Simulation summary

The B_Ga-Sc_Ga complex in GaN (charge +1, Cs symmetry, local vibrational mode: the 7th highest of 8, in a phonon gap) was studied in DFT-r2SCAN (remark: its lab check passed, but had no case like this), where its harmonic vibrational frequency shift on substituting ¹⁰B for the defect's ¹¹B equals 3.7 cm⁻¹ and its harmonic wavenumber shift Δν for ¹⁵N-for-¹⁴N substitution at one nitrogen atom 1.49 Å from the defect's boron equals -5.2 cm⁻¹.